Calculated properties

Compound & Symmetry & Case & Functional & Result \\
\hline
monoclinic Li$_2$PtO$_3$ & C2/m & +0.75% uniaxial strain along [100] & r²SCAN & maximum distance from Pt to its first-shell neighbors 2.035 Å; average transverse strain -0.222 % \\
monoclinic HfTa$_2$Pt$_2$S$_{10}$ & C2/m & +1.5% biaxial strain in the (100) plane & r2SCAN+D3(BJ) & maximum distance from Pt to its first-shell neighbors 2.413 Å; relative change in the (100) interplanar spacing -0.962 % \\